Simulation summary

With r²SCAN+D3(BJ), we obtain for Zr2Se3Te (P3m1) (remark: doubtful) a unit-cell parameter c of 13.31 angstrom.
With PBEsol, we obtain for B2 ScCd a volume of 21 Å³/atom.
With PBEsol, we obtain for Sn3S2Se (P-3m1) a bulk modulus of 59 GPa.
Calculations on In2CrF5 (Cmcm) with r2SCAN yield a largest single-site spin moment (m_max) of 2.850 μB.
Calculations on W3MoO12 (I4mm) (at 4 GPa) with r2SCAN (remark: doubtful) yield a hole conductivity effective mass (directional harmonic mean) of 1.598 m_e.
With PBEsol, we obtain for CoAl (Cm) (+1% equibiaxial strain in (010)) a magnetization M of 0.1 Bohr magnetons per atom.
Calculations on LuNi4Sn (F-43m) (+0.5% equibiaxial strain in (001)) with PBEsol yield a ρ of 10.68 g/cm³, a ⟨d_NN⟩ of 2.569 angstrom, a d_min(Ni–first shell) of 2.430 angstrom, a longest Ni bond length in the first coordination shell of 2.451 angstrom and a lattice strain Δd/d_0 of the (001) planes of -0.588 %.
With PBE, we obtain for CaB6 (Pm-3m) (-2.25% uniaxial strain along [001]) an E(ε) − E(0) of 7.392 meV/atom and a σ_uniaxial (tensile > 0) of -10.25 GPa.
With PBEsol, we obtain for K3NbO8 (I-42m) (+1% equibiaxial strain in (110)) a lattice strain Δd/d_0 of the (110) planes of -0.868 %.
Calculations on WSeTe (Pm) with r²SCAN+rVV10 yield a density of electronic states g(E) within roughly 0.4 eV on either side of the Fermi level of 0.259 states/eV per atom.
Calculations on B2 NiAl with PBEsol yield an elastic-constant Debye temperature T_D of 529.9 K.
With SevenNet-l3i5+D3(BJ) (machine-learned potential), we obtain for Na3AsSe3 (R3c) a modulus of rigidity (Hill average) of 10.16 GPa, an aggregate Young's modulus Y (VRH) of 26.85 GPa, a single-crystal elastic constant C11 of 46.62 GPa, a single-crystal elastic constant C12 of 22.91 GPa, a single-crystal elastic constant C13 of 18.95 GPa and a single-crystal elastic constant C33 of 25.05 GPa.
With RPBE+D3, we obtain for Cd2In2O5 (P-3m1) an average electron effective mass of 0.17 m_e.
With PBEsol, we obtain for VWN2 (Pmn21) (+1.5% equibiaxial strain in (001)) a volume of 11 Å³/atom.
With LAK, we obtain for trigonal Se (P3121) (+3% equibiaxial strain in (0001)) a hole conductivity effective mass (directional harmonic mean) of 0.481 m_e. In the lab, unstrained Se (trigonal, P3121) shows a hole mass of 1.4 m_e (density-of-states).
With PBE, we obtain for NaAlSi (P4/nmm) (-1% equibiaxial strain in (110)) a minimum optical phonon frequency ω_min at the Γ point (imaginary modes negative) of 101.8 1/cm.